compound & symmetry & case & method & remark & result \\
\hline
orthorhombic Ba$_{2}$In$_{2}$AsP & Pmn2$_{1}$ & - & DFT-LDA & doubtful: it includes the strain energy of another functional's geometry & excess enthalpy over a mechanical mixture of Pnma BaInP and Pnma BaInAs 1.683 meV/atom \\
SrAg2Bi2 & P4/nmm & (100) surface, 9.5 Å film & DFT-LDA & doubtful: it includes the strain energy of another functional's geometry & surface energy γ 0.8 J/m^2 \\
BSe & - & Ga atom occupying a B lattice site (GaB) in a sheet, 1 in 32 & PBEsol+D3 & - & electron affinity χ 3.0 eV \\
orthorhombic Co$_{3}$Ni & Pmmn & (001) surface, 12.8 Å film & optB88-vdW & - & net spin moment 1.4 Bohr magnetons per atom \\
orthorhombic Al$_{4}$As$_{3}$Sb & Amm2 & - & r2SCAN meta-GGA & - & cell length a 4.106 angstrom; length of lattice vector b 16.39 angstrom; unit-cell edge length c 11.61 angstrom \\
CaLaInGa & F-43m & (110) surface, 10.7 Å film & vdW-DF & doubtful: it includes the strain energy of another functional's geometry & surface energy γ 0.7 J/m^2 \\
hexagonal Zr$_{2}$V$_{3}$Pt & P6$_{3}$/mmc & (10$\bar{1}$0) surface, 13.2 Å film & DFT (PBEsol) & - & surface energy γ 2.6 J/m^2 \\
monoclinic Zr$_{2}$TiPtSi$_{4}$ & Pm & neutral Pt-site vacancy (VPt), 32-atom cell, from the pure elements & DFT (PBEsol) & - & E$_{f}$ 2.0 eV \\
tetragonal IrPt$_{2}$Ni$_{3}$Al$_{6}$ & P4mm & neutral Ir on the Ni site (IrNi) (next to 8 Al), 48-atom cell & TM & - & density of states within about 0.4 eV of the Fermi energy 0.380 states/eV per atom \\
tetragonal Sc$_{2}$FeS$_{4}$ & I4$_{1}$/amd & - & DFT (PBEsol) & - & density of states within about 0.4 eV of the Fermi energy 0.516 states/eV per atom; spin polarization ratio near the Fermi energy -94.96 %; largest local spin magnetic moment μ$_{spin}$ 3.167 μ_B \\
monoclinic HfAu$_{5}$ & C2/m & (100) surface, 4.4 Å film & MACE-MPA-0 (machine-learned potential) & - & surface energy γ 0.9 J/m^2 \\
B19 VPt & - & - & HSE06 hybrid DFT & - & calculated electronic band gap 0.0 eV \\
hexagonal TeAsCl & P6$_{3}$mc & - & HSE06+D3(BJ) & - & calculated direct band gap 1.648 eV; harmonic average of the effective mass of holes over crystal directions 0.705 m0 \\
orthorhombic GaAl$_{2}$PAs$_{2}$ & Immm & (100) surface, 3.6 Å film & vdW-DF3-opt2 & doubtful: it includes the strain energy of another functional's geometry & surface energy γ 0.6 J/m^2 \\
wurtz-stannite Ag$_{2}$CdSiS$_{4}$ & - & Bi atom occupying a Si lattice site (BiSi), 1 in 4 & r2SCAN meta-GGA & - & substitutional energy 2.7 eV \\
tetragonal Ba$_{2}$MgAg$_{7}$ & P$\bar{4}$m2 & neutral Mg on the Ba site (MgBa), 30-atom cell & r2SCAN meta-GGA & - & average outward displacement of the defect's nearest neighbors -0.039 angstrom; largest host-atom relaxation distance 0.293 angstrom \\